DFT results

compound, system, functional, remark, result
rupture of the Si–N bond of SiF3-N(SiH3)2 (a molecular model of silicon nitride) by the OH⁻ anion together with the N(CH3)4⁺ cation in water, "associative mechanism, 3 additional explicit waters, preformed etchant complex at 1 mol/L", ωB97M-V/SMD//B3LYP-D4, this method missed its lab check; the change with temperature is unreliable; ωB97M-V's Si-N barriers are far below those from measured etch rates, activation free energy at 80 °C (largest rise from the reactants or any earlier minimum) 87.0 kJ mol⁻¹; common logarithm of the transition-state theory (TST) rate per bond per second with 1 molar pre-associated etchant at 80 °C 0.0
the aqueous cleavage of the Si-N bond of Si(NH2)3-NHSiH3 (a cluster model of silicon nitride) by water (helped by ethylenediamine), "3 further explicit waters, etchant at 1 mol/L, associative path", ωB97M-V/SMD//B3LYP-D4, "this method missed its lab check; the change with temperature is unreliable; probably overstates the barrier, as another protonated group would leave first; ωB97M-V's Si-N barriers are far below those from measured etch rates", activation free energy at 80 °C (largest rise from the reactants or any earlier minimum) 77.9 kJ mol⁻¹; log10 of the pseudo-first-order Eyring rate constant per bond in s⁻¹ at 80 °C and 1 mol/L etchant 1.3
aqueous-phase scission of the indium–arsenic bond in In(OH)2(H2O)-AsH2 (a molecular model for InAs) by H2SO4, "with 3 extra waters treated explicitly, 1 mol L⁻¹ preassembled etchant, metal first coordinates the incoming group", ωB97M-V/SMD//B3LYP-D4, "this method missed its lab check; the change with temperature is unreliable; the metal has fewer neighbors than in many solids, so may react far more easily than its film; the metal may hold too few waters; ωB97M-V's barriers on metals are below measured ones", activation free energy at 80 °C (largest rise from the reactants or any earlier minimum) 95.2 kJ mol⁻¹; common logarithm of the transition-state theory (TST) rate per bond per second with 1 molar pre-associated etchant at 80 °C -1.2; activation free energy at 160 °C (largest rise from the reactants or any earlier minimum) 96.2 kJ mol⁻¹; common logarithm of the transition-state theory (TST) rate per bond per second with 1 molar pre-associated etchant at 160 °C 1.4
the aqueous cleavage of the Si-O bond of Si(OH)2-O in the ring Si(OH)2O(SiH2O)2 (a cluster model of strained SiO2) by water, "3 further explicit waters, in pure water, associative path", ωB97M-V/SMD//B3LYP-D4, this method missed its lab check; the change with temperature is unreliable, activation free energy at 80 °C (largest rise from the reactants or any earlier minimum) 92.6 kJ mol⁻¹; log10 of the Eyring rate constant per bond (s⁻¹) in pure water at 80 °C -0.8; activation free energy at 160 °C (largest rise from the reactants or any earlier minimum) 107.6 kJ mol⁻¹; log10 of the Eyring rate constant per bond (s⁻¹) in pure water at 160 °C 0.0